AuSn3 (Pm-3m, #221) | GGA-PBEsol (remark: without LO-TO splitting) | highest Γ-point phonon frequency 130 1/cm
Lu4Bi3P (Pm-3m, #221) | GGA-PBEsol | enthalpy of formation -0.85 eV/atom
WMoSe4 (P-3m1) | PBE+D3(BJ) | average volume per atom 19.8 Å³/atom
Ge2Sb2Te5 (Cm, #8), -2.4% axial strain in the [010] direction | GGA-PBEsol | lattice parameter a 13.38 angstrom | lattice parameter b 5.863 angstrom | c 9.439 angstrom | theoretical density 6.480 g cm⁻³ | avg. NN distance rNN 2.847 angstrom | shortest center-to-vertex distance in the Ge coordination polyhedron 2.741 angstrom [lab value: unstrained Ge2Sb2Te5 (phase not stated): density 6.15 g/cm³ (approximate)]
PbSn4Se5 (I4/mmm, #139), (001) plane strained biaxially by +1.6%, remaining dimensions unchanged | LAK | computed energy band gap 0.51 eV
HgZnSTe (R3m), at 8 GPa | PET-MAD-S 1.6 (machine-learned potential) | average volume per atom 24.2 Å³/atom
In3GaTe2S2 (P3m1, #156) | r²SCAN+D3(BJ) | harmonic average of the effective mass of holes over crystal directions 0.342 m_e
Hg2Zn2S3Se (P3m1, #156) | MACE-MPA-0 (machine-learned potential) | enthalpy of formation -0.43 eV/atom